DFT results

PdSi(100) in Pnma, No. 62, MnP structure type, axes ordered b < a < c, 16.7 Å thick slab, 1×1 relaxation cell, non-planar cleavage with the two sides interlocking by 0.03 Å, both faces Pd-terminated, for the Pd atom 1.92 Å beneath the outermost atom by r²SCAN → outward displacement from the bulk site -0.04 Å, lateral displacement from the bulk site 0.01 Å, Bader charge -0.56 e, shortest Pd-Si distance 2.394 Å
Rh in Fm-3m, kink in the step along [011] on the (100) surface, unreconstructed, from the vicinal (11 -2 1) surface with kinks 8.0 Å apart and terraces 9.8 Å wide, for the Rh atom with 6 neighbours within 3.20 Å by PBEsol → outward displacement from the bulk site (normal to the vicinal surface) -0.16 Å, mean change in its bond lengths from the bulk -2.9 %, centre of its occupied d states (relative to the Fermi level) -2.22 eV
TiN in Fm-3m, open step along [11-2] on the N-ended (111) surface, unreconstructed, one layer high, from the vicinal (7 11 9) surface with terraces 13.4 Å wide, lowest-energy edge termination in PBEsol at midway chemical potentials, whose least coordinated atom is N with 3 neighbours, with 1 fewer N atom per period than the crystal and its terraces would have, for the Ti atom with 4 neighbours within 2.53 Å by PBEsol → outward displacement from the bulk site (normal to the vicinal surface) -0.28 Å, mean change in its bond lengths from the bulk -7.8 %, centre of its occupied d states (relative to the Fermi level) -3.68 eV
PtSi(100) in Pnma, No. 62, MnP prototype, axis order b < a < c, 16.8-Å slab, 1×1 relaxation cell, cleavage between planes spaced 0.81 Å, Si termination on both surfaces, for the terminating Si atom by r²SCAN (remark: in r2SCAN the structure is unstable, or nearly so, even before it's strained) → outward displacement from the bulk site -0.06 Å, lateral displacement from the bulk site 0.01 Å, Bader charge 1.13 e, shortest Si-Pt distance 2.38 Å
ZnSe(111) in F-43m, No. 216, Se termination, Zn site 0.83 Å deeper than the outermost atom, 19.6 Å slab with Zn-terminated back face, cleaved at a 2.45 Å interplanar gap, geometry optimized with 1×1 periodicity by r²SCAN (remark: may depend on the slab's thickness) → outward displacement from the bulk site 0.09 Å, lateral displacement from the bulk site 0.00 Å, Bader charge 0.79 e, shortest Zn-Se distance 2.457 Å
NiSi(100) in Pnma, No. 62, MnP-type, lattice axes b < a < c, slab thickness 15.3 Å, relaxed 1×1, cut between layers separated by 0.73 Å, Si outermost on each side, Ni lying 0.81 Å under the outermost atom by r²SCAN (remark: may depend on the slab's thickness) → outward displacement from the bulk site -0.03 Å, lateral displacement from the bulk site 0.07 Å, Bader charge -0.60 e, shortest Ni-Si distance 2.215 Å
GaAs(111) in F-43m, No. 216, As termination, Ga site 0.75 Å deeper than the outermost atom, 19.6 Å slab with Ga-terminated back face, cleaved at a 2.46 Å interplanar gap, geometry optimized with 1×1 periodicity by r²SCAN (remark: may depend on the slab's thickness) → outward displacement from the bulk site 0.05 Å, lateral displacement from the bulk site 0.00 Å, Bader charge 0.71 e, shortest Ga-As distance 2.434 Å, atomic magnetic moment 0.00 μB
Ta in Im-3m, No. 229, kink in a step parallel to the [1-11] direction on the (110) facet, non-reconstructed (11 7 -2) vicinal slab, 7.6 Å kink separation, 9.0 Å terrace width, mean for 10-coordinate tantalum atoms counting bonds up to 3.41 Å by PBEsol → outward displacement from the bulk site (normal to the vicinal surface) -0.07 Å, mean change in its bond lengths from the bulk -1.3 %, centre of its occupied d states (relative to the Fermi level) -1.60 eV